Simulation summary

## monoclinic Hg3In2Se6 (Cm, monoclinic)
r²SCAN with spin-orbit coupling results
share of the conduction edge's spins on one axis in r2SCAN: 75 %
spin splitting at the conduction edge in r2SCAN: 0.000 meV
share of the valence edge's spins on one axis in r2SCAN: 98 %
spin splitting at the valence edge in r2SCAN: 2 meV
Rashba coefficient of the conduction edge in r2SCAN: 0.11 eV Å

## Bi2InPSe3 (P3m1)
r²SCAN with spin-orbit coupling results
share of the conduction edge's spins on one axis in r2SCAN: 50 %
spin splitting at the conduction edge in r2SCAN: 24 meV
spin splitting at the valence edge in r2SCAN: 65 meV
Rashba coefficient of the conduction edge in r2SCAN: 0.76 eV Å
valley splitting of the valence edge in r2SCAN: 0.000 meV

## rhombohedral Pb3InS3Br (R3m, rhombohedral)
r²SCAN with spin-orbit coupling results
share of the conduction edge's spins on one axis in r2SCAN: 69 %
spin splitting at the conduction edge in r2SCAN: 52 meV
share of the valence edge's spins on one axis in r2SCAN: 50 %
spin splitting at the valence edge in r2SCAN: 28 meV
Rashba coefficient of the conduction edge in r2SCAN: 1.22 eV Å

## trigonal Pb2InSe2I (P3m1, trigonal)
r²SCAN with spin-orbit coupling results
share of the conduction edge's spins on one axis in r2SCAN: 68 %
spin splitting at the conduction edge in r2SCAN: 58 meV
share of the valence edge's spins on one axis in r2SCAN: 50 %
spin splitting at the valence edge in r2SCAN: 54 meV
Rashba coefficient of the conduction edge in r2SCAN: 1.30 eV Å

## defect chalcopyrite HgIn2Te4 (I-4)
r²SCAN with spin-orbit coupling results
share of the conduction edge's spins on one axis in r2SCAN: 50 %
spin splitting at the conduction edge in r2SCAN: 0.000 meV
spin splitting at the valence edge in r2SCAN: 0.000 meV
split-off energy of the valence edge in r2SCAN: 0.802 eV
Rashba coefficient of the conduction edge in r2SCAN: 0.26 eV Å

## monoclinic CuIn2S3I (Cm, monoclinic)
r²SCAN with spin-orbit coupling results
share of the conduction edge's spins on one axis in r2SCAN: 63 %
spin splitting at the conduction edge in r2SCAN: 3 meV
spin splitting at the valence edge in r2SCAN: 1 meV
Rashba coefficient of the conduction edge in r2SCAN: 0.26 eV Å
Rashba coefficient of the valence edge in r2SCAN: 0.05 eV Å

## trigonal BaGaSiH (P3m1, trigonal)
r²SCAN with spin-orbit coupling results
share of the conduction edge's spins on one axis in r2SCAN: 99 %
spin splitting at the conduction edge in r2SCAN: 5 meV
spin splitting at the valence edge in r2SCAN: 9 meV
Rashba coefficient of the conduction edge in r2SCAN: 0.31 eV Å
valley splitting of the valence edge in r2SCAN: 0.000 meV

## trigonal CuCdTeI (P3m1, trigonal)
r²SCAN with spin-orbit coupling results
share of the conduction edge's spins on one axis in r2SCAN: 50 %
spin splitting at the conduction edge in r2SCAN: 0.000 meV
spin splitting at the valence edge in r2SCAN: 1 meV
split-off energy of the valence edge in r2SCAN: 0.433 eV
linear coefficient of the conduction edge's spin splitting in r2SCAN: 0.24 eV Å